Relaxed structures from a DFT study of Cr on Sn's site in SnO2 (P42/mnm)

They can include metastable forms, forms that only their symmetry keeps from distorting, and reference structures, such as a clean host or a free molecule. Many lattices were held, and may come from another functional. Learned potentials proposed many of the starting structures, and made any amorphous part.

A supercell with the defect (1 Cr, 80 O and 39 Sn atoms, charge +1, net moment 1 μB), relaxed in HSE06:
120
Lattice="9.5191 -4.7596 -6.4013 -4.7596 -9.5191 6.4013 -9.5191 4.7596 -6.4013" pbc="T T T"
O 0.916 -0.943 -11.214
O 1.441 -3.317 -9.617
O -1.424 -1.489 -9.623
O -3.305 1.455 -9.599
O -3.83 -5.679 -8.004
O -0.914 -3.841 -8.023
O 3.829 -3.841 -8.004
Sn -2.366 -2.383 -8.006
Sn 2.379 -2.384 -8
O -3.83 -0.928 -8.012
O 0.934 -0.915 -8
O -5.704 0.906 -7.988
Sn -4.761 -9.509 -6.401
O -3.301 -8.061 -6.401
O -1.453 -6.217 -6.401
O 3.289 -6.215 -6.401
Sn -4.757 -4.753 -6.401
Sn 0 -4.76 -6.402
Sn 4.757 -4.765 -6.401
O -3.289 -3.303 -6.401
O 1.453 -3.303 -6.401
O 6.218 -3.307 -6.401
O -6.2 -1.47 -6.401
O -1.445 -1.458 -6.401
Sn -4.744 -0.013 -6.401
O -8.179 1.339 -6.401
O -3.301 1.454 -6.401
O -8.649 -0.871 -4.958
O -5.674 -8.593 -4.795
O -0.935 -8.605 -4.803
O 3.83 -8.591 -4.791
Sn -7.139 -7.139 -4.8
Sn -2.38 -7.136 -4.802
Sn 2.366 -7.136 -4.797
Sn 7.143 -7.139 -4.817
O -3.83 -5.679 -4.799
O 0.915 -5.677 -4.781
O 5.672 -5.691 -4.795
O -5.672 -3.828 -4.794
O -0.914 -3.841 -4.781
O 3.829 -3.841 -4.798
Sn -7.143 -2.38 -4.818
Sn -2.366 -2.383 -4.797
Sn 2.379 -2.384 -4.803
O -3.83 -0.928 -4.791
O 0.934 -0.915 -4.803
O -5.704 0.906 -4.815
Sn -7.159 2.356 -4.8
O -1.472 -10.985 -3.206
Sn -4.747 -9.516 -3.202
Sn -0.012 -9.522 -3.199
Sn 4.766 -9.52 -3.202
O -3.286 -8.052 -3.194
O 6.258 -8.086 -3.22
O 1.424 -8.03 -3.181
O -6.215 -6.215 -3.197
O -1.441 -6.202 -3.186
O 3.261 -6.191 -3.181
Sn -9.531 -4.762 -3.202
Sn -4.753 -4.76 -3.199
Sn 0 -4.76 -3.167
Sn 4.753 -4.759 -3.199
O -8.095 -3.271 -3.221
O -3.261 -3.327 -3.181
O 1.441 -3.317 -3.186
O -1.424 -1.49 -3.18
O -10.96 -1.443 -3.215
O -6.258 -1.432 -3.22
Sn -9.519 0 -3.235
Sn -4.766 0.001 -3.203
O -3.305 1.455 -3.204
Sn 2.38 -11.899 -1.602
O 0.915 -10.445 -1.606
O -5.671 -8.595 -1.6
O -0.916 -8.577 -1.589
O 3.848 -8.588 -1.607
Sn -7.139 -7.139 -1.601
Sn -2.358 -7.114 -1.598
Sn 2.377 -7.14 -1.584
O -8.608 -5.684 -1.599
O -3.816 -5.666 -1.587
O -10.454 -3.846 -1.598
O -5.689 -3.831 -1.61
Sn -11.899 -2.376 -1.599
Sn -7.153 -2.376 -1.605
Sn -2.377 -2.378 -1.584
Sn 2.36 -2.403 -1.601
O -8.605 -0.917 -1.621
O -3.847 -0.93 -1.607
O 0.916 -0.944 -1.589
O 0.87 -5.63 -1.444
O -0.869 -3.889 -1.443
O -1.459 -10.977 0
O 3.301 -10.972 0
Sn -4.747 -9.51 0
Sn 0.001 -9.529 0
O 1.469 -8.082 0
O -3.263 -8.019 0
O -11.017 -6.261 0
O -6.219 -6.214 0
O -1.343 -6.102 0
Sn -9.531 -4.768 0
Cr 0.003 -4.755 -0.001
Sn -4.775 -4.747 0
O -8.075 -3.301 0
O -3.32 -3.289 0
O -1.469 -1.437 0
O -0.869 -3.888 1.443
O 0.915 -10.445 1.607
O -5.671 -8.595 1.6
O -0.916 -8.578 1.589
Sn -7.139 -7.139 1.601
Sn -2.357 -7.114 1.598
O -8.608 -5.683 1.6
O -3.816 -5.666 1.587
O -1.472 -10.986 3.206
Sn -4.747 -9.516 3.202
O -3.286 -8.052 3.194
O -6.215 -6.215 3.197
O -5.674 -8.593 4.795
